Computed values

Formula & Case & Functional & Remark & Result \\
\hline
CCHCCHCO adsorbed on the Co (0001) facet & - & rev-vdW-DF2 & - & shortest C-Co distance (adsorbate C, surface Co) 1.84 Å; shortest O-Co distance (adsorbate O, surface Co) 1.97 Å; d_max(C-C) within the adsorbate 1.44 Å; C–H bond length in the adsorbate 1.10 Å; C–O bond length in the adsorbate 1.30 Å \\
CpH adsorbed on Si-terminated CoSi2(111) & - & rev-vdW-DF2 & - & shortest C-Co distance (adsorbate C, surface Co) 2.21 Å; shortest C-Si distance (adsorbate C, surface Si) 1.94 Å; d_max(C-C) within the adsorbate 1.55 Å \\
CH3N(CH)CH2CN(CH)CH3 adsorbed on the Al/Co-terminated CoAl(110) surface & - & rev-vdW-DF2 & - & shortest C-Co distance (adsorbate C, surface Co) 1.81 Å; shortest C-Al distance (adsorbate C, surface Al) 2.24 Å; shortest N-Al distance (adsorbate N, surface Al) 1.99 Å; d_max(C-N) within the adsorbate 1.53 Å; d(C–C) in the adsorbate 1.52 Å \\
CoCp2 adsorbed on Co/Si-terminated CoSi(100) precovered with 20.5 Co per nm² & slab area 1.56 × 10⁻¹⁴ cm² per cell & rev-vdW-DF2 & it may split as it lands & shortest C-Co distance (adsorbate C, surface Co) 2.06 Å; d_max(Co-C) within the adsorbate 2.18 Å; d_max(C-C) within the adsorbate 1.50 Å \\